First-principles data

ZnPb₃S₂Se₂ [Pmm2]
functional: HISS
electron band mass: 0.15 m₀